compound, space group, case, functional, remark, result, experiment
orthorhombic ZrTiO4, #51, "(100) slab, 7.8 Å thick film", PBEsol, -, surface energy 0.78 J/m2, -
HfTi2TaSi8, Pm, "V substituting for Ti (site 2 of 2), 1 in 4", optB88-vdW, doubtful: it includes the strain energy of another functional's geometry, substitution energy 1.13 eV, -
cubic InN, -, "(110) slab, 3.5 Å thick film", PBE, -, electron affinity 4.24 eV, InN (P63mc): electron affinity 5.8 eV
zinc-blende FeN, -, "(110) slab, 10.5 Å thick film", revPBE, doubtful, density of states within about 0.2 eV of the Fermi level 0.821 states/eV per atom, -
monoclinic AlBAs2, #12, -, PET-MAD-S 1.6 (machine-learned potential), -, volume 18.1 Å³/atom, -
HfTe2, P-3m1, "sheet, 1 layer", optB88-vdW, -, work function 4.91 eV, -
orthorhombic TaGeSi, #43, "(010) slab, 10.9 Å thick film", LDA, -, surface energy 2.14 J/m2, -
ScNi2Si2, I4/mmm, "(100) surface, 3.8 Å film", r2SCAN, -, work function 4.57 eV, -
L12 Au3Cu, -, "(111) slab, 4.6 Å thick film", PBEsol, -, surface energy 1.06 J/m2, -
CdGePAs, R3m, "(11-20) surface, 6.2 Å film", PBEsol, -, mean distance to the nearest neighbour 2.363 Å; distance between the film's outermost nuclei 4.777 Å; shortest distance between two atoms 2.223 Å, -
orthorhombic TiW7, #65, "(010) slab, 6.7 Å thick film", PET-OMAD-S (machine-learned potential), -, surface energy 3.31 J/m2, -
rhombohedral CdZrO3, #155, -, PBEsol, -, hole mass (harmonic mean over directions) 1.536 m_e; shear modulus (Hill average) 41.11 GPa; Young's modulus (Hill average) 113.1 GPa; elastic constant C11 232.4 GPa; elastic constant C12 149.3 GPa; elastic constant C13 105.7 GPa, -